First-principles data

one Cs atom on a perfect, vacancy-free 1H-WS2 ML sheet (freestanding) (at its landing site) was studied in r2SCAN+rVV10 (remark: the spin state depends on the k-mesh), where its Hirshfeld magnetic moment of Cs equals 0.00 μB and its net magnetic moment (spin) equals 1 μB. Within r2SCAN+rVV10, an isolated Cs atom on unsupported graphene with a divacancy whose rim has 4 C sites occupied by O (at the energy maximum along the penetration reaction coordinate) (remark: the spin state depends on the k-mesh) is found to have a Hirshfeld magnetic moment of Cs of 0.01 μB and a net magnetic moment (spin) of 0.05 μB.